Within r2SCAN meta-GGA, an O atom (bonded to 2 In, 1 Ga and 1 Zn; 3.09 Å from the defect) at an O vacancy holding one H (charge -1; as H on metal; the missing O was bonded to 2 In and 1 Ga; nearest metals In at 1.6 Å, In at 2.0 Å, In at 2.9 Å, In at 3.5 Å and Ga at 3.5 Å) in reduced-density amorphous InGaZnO<sub>4</sub> (ρ = 5.24 g cm⁻³) (remark: not checked against measurements; a learned potential made the glass; metals trap two of the electrons, and in HSE06 such forms are almost never as stable as charge +1; without the cell's charged background, about 0.2 eV higher per unit of positive charge; with the core hole its sign may differ) is found to have an initial-state O 1s core-level binding energy shift relative to the O average in the defect-free film of 0.31 eV and a defect-induced initial-state shift in the O 1s binding energy of the same atom of -0.17 eV.
Within r2SCAN meta-GGA, Ga on Zn's site next to Mg on Zn's site in wurtzite ZnO (space group P63mc) (charge +1, atom: O with 1 Ga at 1.88 Å, 1 Mg at 2.00 Å and 2 Zn at 2.03 Å, 1.9 Å from the defect) is found to have a ground-state partial charge on oxygen from Bader analysis of -1.36 e and a shift in the QTAIM atomic charge of O from its value in the defect-free crystal of -0.09 e.
Within transition-state theory on ωB97M(2)//ωB97M-V, the gas-phase reaction RuCpEt(CO)2 + NH3 → RuEt(NH2)(CO)2 + CpH (remark: not checked against measurements; the saddle lies below the separated products; the barrier from the reactants' complex may be much higher) is found to have a base-10 logarithm of the per-molecule reaction rate in s⁻¹ at 200 °C and p(co-reactant) = 100 Pa of -17.8, a base-10 logarithm of the per-molecule reaction rate in s⁻¹ at 300 °C and p(co-reactant) = 100 Pa of -14.3 and a base-10 logarithm of the per-molecule reaction rate in s⁻¹ at 400 °C and p(co-reactant) = 100 Pa of -11.8.
Within r2SCAN+rVV10, wurtzite Al0.83Sc0.17N with La on 2.08% of the cation sites (stress-free, one quasi-random Al39Sc8LaN48 cell, lowest unconstrained path found for polarization reversal in 48 formula units) is found to have a V‡ per cation site of 22.71 Å^3, a c/a ratio at the saddle point of 1.595 and a calculated band gap (at the transition state) of 3.5 eV.
the IrFCl<sub>2</sub> + Cl⁻ channel of DEA to gaseous IrFCl<sub>3</sub> was studied in B2GP-PLYP-D3(BJ)//ωB97X-D3(BJ) (remark: not checked against measurements), where its thermodynamic threshold (T = 0 K) equals -1.08 eV.
Within transition-state theory on ωB97M(2)//PBE0-D3(BJ), the gas-phase reaction Hf(nPr)(OMe)3 → HfH(OMe)3 + propene (remark: not checked against measurements) is found to have a log10 of the HPL rate constant k∞ in s⁻¹ at 200 °C of -2.9, a log10 of the HPL rate constant k∞ in s⁻¹ at 300 °C of -0.1 and a log10 of the HPL rate constant k∞ in s⁻¹ at 400 °C of 1.9.
Within r2SCAN meta-GGA, the Zn<sub>Si</sub> defect in beta-Si<sub>3</sub>N<sub>4</sub> (remark: the spin is unsure) is found to have a number of unpaired electrons (q = 0) of 2, a number of unpaired electrons (q = -1) of 1, a number of unpaired electrons (q = -2) of 0.0, a local magnetic moment on the Zn atom in charge state 0, within its PAW sphere of 0.05 Bohr magnetons and a local magnetic moment on the Zn atom in charge state -1, within its PAW sphere of 0.02 Bohr magnetons.
A Cl atom (bonded to Si, and to Ni of the surface) of intact adsorbed Si2Cl6 on bare Pnma-NiSi(010) (shortest cell edge along b) (0.89 nm⁻² coverage) was studied in r2SCAN on r2SCAN+rVV10 geometries (remark: the thin slab distorts; the surface is metastable, as it has a lower form; at best metastable, as a reacted form is lower), where its Bader effective charge of chlorine in the ground state equals -0.73 e, its Q<sub>Bader</sub> of Cl (final state, incl. core-hole charge) equals -0.12 e and its adsorbate Bader electron gain in the core-hole state (overstates charge transfer) equals 0.55.
An O atom (bonded to 2 Ga and 1 Zn; 3.17 Å from the defect) at an O vacancy holding two H (charge +2; as one H on metal and a hydroxyl; the missing O was bonded to 2 Ga and 2 Zn; nearest metals Ga at 1.8 Å, Zn at 2.2 Å, Ga at 2.3 Å, Zn at 2.5 Å and Ga at 3.2 Å) in amorphous Ga-Zn-O with Ga:Zn = 5:1 was studied in r2SCAN meta-GGA (remark: such values missed their lab check; a learned potential made the glass), where its ¹⁷O QCC (C_Q) equals 5.83 MHz and its electric field gradient asymmetry parameter equals 0.56.
Within r2SCAN+rVV10, the band of the symmetric Mo-O stretch of O bonded to Mo (one mode per cell) at the reacting site after the step Si-H* + MoO2Cl2 → Si-MoO2Cl* + HCl on Si(110) with each topmost Si atom capped by a single H (cell area 1.3 nm²) (remark: the product may have lower forms) is found to have an average bond length for the stretching mode of 1.685 Å and a bond-parallel Cartesian force constant k<sub>∥</sub> between the two bonded atoms of 48.9 eV/Å².
the reaction Ru(CH3CH(CH2)CH3)Cl3* + H* → RuCl3* + CH3CH(CH3)CH3* on Al-terminated RuAl(100) was studied in r2SCAN+rVV10//rev-vdW-DF2 (remark: the same calculation in rev-vdW-DF2 missed its lab check; a lower minimum lies just before the saddle), where its activation barrier with respect to the separately adsorbed reactants equals 0.35 eV.
Within HSE06 on r2SCAN geometries, Na_i in amorphous Si<sub>2</sub>N<sub>2</sub>O (E<sub>F</sub> = E<sub>CBM</sub> − E<sub>g</sub>/2) (remark: not checked against measurements; a learned potential made the glass; the guest binds to a flaw of the glass in some cells) is found to have a most stable charge state of 1 e.
The reaction P-O + HCl → P-Cl + H-O of one molecule with one P-O bond in PSG with a cation fraction P/(P + Si) of 1/9 (model Si<sub>32</sub>P<sub>4</sub>O<sub>74</sub>) (P–O scission at a site chosen as representative, 1.56 Å bond, target P bound to 4 O, leaving-group O shared by 1 P and 1 Si with a bridging angle of 144°) was studied in transition-state theory on r2SCAN+rVV10 (remark: not checked against measurements; the glass is a bond-switching model; other bonds change too; the highest of 2 saddles; rough, as the saddle's unstable mode wasn't resolved; a higher saddle may lie on the way; no tunnelling or back reaction), where its log10(A/s⁻¹) at 25 °C (ZPE term included in A) equals 10.5, its log10 of the first-order rate constant in s⁻¹ at 400 °C for a molecule adjacent to the bond equals -9.3, its log₁₀ k<sub>eff</sub> (effective rate per bond in s⁻¹, equilibrium with 1 bar gas, 400 °C) equals -13.1, its log10(A/s⁻¹) at 400 °C (ZPE term included in A) equals 11.1, its log10 of the first-order rate constant in s⁻¹ at 900 °C for a molecule adjacent to the bond equals -0.4 and its log₁₀ k<sub>eff</sub> (effective rate per bond in s⁻¹, equilibrium with 1 bar gas, 900 °C) equals -5.5.
Within PBE0-D3(BJ)/SMD//B3LYP-D4 with 12 explicit outer waters, the aqueous equilibrium [InCl3(H2O)3] ⇌ [InCl3(OH)(H2O)2]⁻ + H⁺ (remark: the same calculation in ωB97M-V/SMD missed its lab check; the method's mean absolute error on like measurements is 2.2 log units) is found to have a pK_a at 25 °C of 3.3.
Within r2SCAN meta-GGA, an O atom (bonded to 4 In; 3.23 Å from the defect) at an O vacancy holding one H (charge -1; as H on metal; the missing O was bonded to 3 In and 1 Ga; nearest metals Ga at 1.7 Å, In at 2.4 Å, In at 2.6 Å, In at 2.9 Å and In at 3.4 Å) in amorphous indium gallium zinc oxide with an atomic ratio of In:Ga:Zn = 3:1:1 (remark: such values missed their lab check; a learned potential made the glass; it may ionize in a larger cell; metals trap two of the electrons, and in HSE06 such forms are almost never as stable as charge +1; includes a lasting rearrangement of the glass) is found to have a ¹⁷O QCC (C_Q) of 2.15 MHz and an electric field gradient asymmetry parameter of 0.73.
Within r2SCAN+rVV10 + SOC, Nb on Zr's site in free-standing monolayer 1T-ZrSe2 (remark: depends on the cell's size; such values missed their lab check) is found to have a double acceptor level (-/2-) above E<sub>v</sub> of 0.95 eV, a double acceptor level (-/2-) below E<sub>c</sub> of -0.26 eV and an ε(-1/-2) vs. vacuum of -4.88 eV.
Within r2SCAN+rVV10, non-polar orthorhombic (Pbcn) HfO2 with Sc on 6.25% of the cation sites and compensating vacancies on 1.56% of the O sites (clamped to the polar phase's (001) plane at -3% biaxial strain, in its own lowest orientation, one quasi-random Hf30Sc2O63 cell) (remark: not checked against measurements) is found to have a smallest pseudocubic lattice constant of 4.868 Å, a middle pseudocubic lattice parameter of 5.067 Å and a maximum pseudocubic lattice parameter of 5.772 Å.
Within r2SCAN meta-GGA, a Si dangling bond (backed by three O) with added Cl near the interface of SiO2 on Si0.75Ge0.25(110) strained to Si (at a depth of 4.3 Å in amorphous SiO<sub>2</sub> from interface 2) (remark: one site in one model; shallow levels aren't counted; a lower structure may be missing) is found to have a thermodynamically stable charge state for all Fermi levels in the Si<sub>0.75</sub>Ge<sub>0.25</sub> gap of 0.00 e.
Within r2SCAN-D4//PBE0-D3(BJ), the gas-phase reaction Si2H6 → SiH3 + SiH3 is found to have a DH_298 (bond dissociation enthalpy) of 297.2 kJ/mol.
Within r2SCAN meta-GGA, a dangling bond on a Si atom with two Si-Ge bonds and one Si-O bond near the interface of a HfO<sub>2</sub>/SiO<sub>2</sub> gate stack on Si<sub>0.75</sub>Ge<sub>0.25</sub>(001) pseudomorphically strained to Si (0.4 Å into the Si0.75Ge0.25 from interface 4, the lower (001) face of Si0.75Ge0.25 against SiO2, total charge 0, reaction: Si• + H2 → Si-H + H) (remark: one path at one site in one model; the released atom ends up bonded, not free; only H's modes are counted; the same calculation in HSE06 missed its lab check) is found to have a zero-point vibrational energy (ZPVE) correction to the forward barrier height, with H of -0.152 eV, a zero-point energy correction to the forward activation energy, with deuterium of -0.107 eV, a zero-point energy correction to the reverse barrier for hydrogen of -0.164 eV, a ΔZPE‡_rev (D) of -0.116 eV, a ΔZPE of reaction for H of 0.013 eV and a ΔE<sub>ZPE</sub> (reaction, D) of 0.009 eV.
Within r2SCAN ΔSCF, the V<sub>O</sub>-Ge<sub>Zr</sub> associate in m-ZrO<sub>2</sub> (charge -2, on the O site with 3 Zr at 2.05 to 2.16 Å, atom: Zr with 6 O at 2.05 to 2.30 Å, 2.2 Å from the defect) (remark: such values missed their lab check, which had only other elements; less sure, as charge may have moved towards the hole) is found to have a ΔBE(Zr 3d) vs. defect-free bulk of -1.53 eV and a screening contribution to the Zr 3d binding-energy shift with respect to the pristine crystal of -0.71 eV.
polar orthorhombic Hf<sub>0.5</sub>Zr<sub>0.5</sub>O<sub>2</sub> (space group 29) with cation-site Yb at 12.5% and compensating O vacancies on 3.12% of the O sublattice (no applied stress, random alloy modelled by one Hf<sub>14</sub>Zr<sub>14</sub>Yb<sub>4</sub>O<sub>62</sub> SQS, single-domain, axis convention: 1 the longest axis, 3 parallel to P on the fluorite-referenced branch) was studied in HSE06 hybrid DFT (remark: not checked against measurements), where its e31 equals -0.10 C/m², its e32 equals -0.96 C/m², its e15 equals 0.17 C/m² and its e24 equals 0.66 C/m².
Within CCSD(T)//PBE0-D3(BJ), the gas-phase reaction GeH4 → GeH2 + H2 (remark: the same calculation in ωB97M-V missed its lab check) is found to have an enthalpy of activation at 298 K (one step) of 205.1 kJ/mol.
Within rev-vdW-DF2//r2SCAN+rVV10, an inhibitor layer of butyltrihydroxysilane (bound by Si(nBu)(OH)3 + H* → SiC4H11O2* + H2O) on amorphous SiO2 with 4.1 OH per nm² (1.45 nm² cell) (remark: r2SCAN+rVV10 missed its lab check on layers' densities and losses; one patch of a glass that a learned potential made; the slab has a lower form) is found to have a mean reaction energy of the molecules added between 0 and 0.7 per nm² of -0.99 eV, a mean reaction energy of the molecules added between 0.7 and 1.4 per nm² of -0.66 eV, a mean reaction energy of the molecules added between 1.4 and 2.1 per nm² of -0.71 eV, a mean reaction energy of the molecules added between 2.1 and 2.8 per nm² of -0.68 eV and a mean reaction energy of the molecules added between 2.8 and 3.4 per nm² of -0.32 eV.
Within LC-ωPBE-D3(BJ)/SMD//B3LYP-D4 with no outer waters, the aqueous conversion of [YF3(OH)(H2O)2]⁻ (distorted octahedral, singlet) to [YF3(OH)(H2O)3]⁻ (capped trigonal prismatic, singlet) (liquid water as the balancing species) (remark: not checked against measurements) is found to have a standard ΔG at 25 °C of 28.0 kJ/mol.
Within scalar-relativistic MP2, an isolated neutral Sb–Cs atom pair (lowest-energy state found, with respect to the isolated atoms) (remark: not checked against measurements) is found to have a two-body interaction energy at 0.45 Å separation of 5059.4 eV, a two-body interaction energy at 0.5 Å separation of 3735.7 eV, a two-body interaction energy at 0.6 Å separation of 2085.1 eV, a two-body interaction energy at 0.7 Å separation of 1247.6 eV, a two-body interaction energy at 0.8 Å separation of 799.5 eV and a two-body interaction energy at 0.9 Å separation of 513.0 eV.
Cd on C's site in 4H-SiC (space group P63mc) (on the 2b site with 4 Si neighbours at a mean 1.88 Å) was studied in DD-RSH-CAM, where its nearest-neighbour Cd–Si distance, charge state -2 equals 2.24 Å and its Cd off-site displacement, q = -2 equals 0.02 Å.
Within r2SCAN ΔSCF, an In atom (neighbours O at 2.11, 2.14, 2.17, 2.17 and 2.30 Å; nearest metal Zn at 3.00 Å; 2.15 Å from the defect) at an O vacancy (charge +2; the missing O was bonded to 4 In; nearest metals In at 2.1 Å, In at 2.2 Å, In at 2.4 Å, In at 2.8 Å and In at 3.6 Å) in amorphous In-Zn-O with In:Zn = 5:1 (remark: not checked against measurements; a learned potential made the glass; without the cell's charged background, about 0.2 eV higher per unit of positive charge) is found to have an In 3d core-level binding energy shift relative to the In average in the defect-free film of 0.52 eV.
Pca2₁ Hf<sub>0.5</sub>Zr<sub>0.5</sub>O<sub>2</sub> with Lu on 6.25% and Ta on 6.25% of the cation sites (fully relaxed Hf<sub>14</sub>Zr<sub>14</sub>Lu<sub>2</sub>Ta<sub>2</sub>O<sub>64</sub> supercell, one special quasi-random structure) was studied in DFT (PBEsol), where its mean static relative permittivity at constant strain equals 24.5, its static k value along the long a-axis at fixed strain equals 21.6, its ε<sub>b</sub> at fixed strain (static) equals 27.3 and its low-frequency dielectric constant along [001], the polar axis, at constant strain equals 24.6.
the reaction C2H5* → CH3* + CH2* on N-terminated ε-TaN(10-11) was studied in RPBE//rev-vdW-DF2 (remark: not checked against measurements), where its energy of reaction with all species adsorbed separately equals -0.52 eV.
Within r2SCAN meta-GGA, S-doped wurtzite ZnO (2.08% anion substitution) (single-domain configuration, supercell of Zn<sub>48</sub>O<sub>47</sub>S, σ<sub>ij</sub> = 0 for all components) (remark: not checked against measurements) is found to have an e33 of 1.24 C/m², an e31 of -0.62 C/m², an e15 of -0.49 C/m² and an e31,f piezoelectric coefficient of a substrate-clamped film of -1.25 C/m².
Within detailed balance with unit sticking on r2SCAN+rVV10//rev-vdW-DF2, SiClF3 adsorbed on Si-terminated ZrSi2(021) (axes c < a < b) (remark: the same calculation in rev-vdW-DF2 missed its lab check on binding energies) is found to have a log10 of the desorption rate constant in s⁻¹ at 200 °C of 13.2, a log10 of the desorption rate constant in s⁻¹ at 300 °C of 13.5 and a log10 of the desorption rate constant in s⁻¹ at 400 °C of 13.7.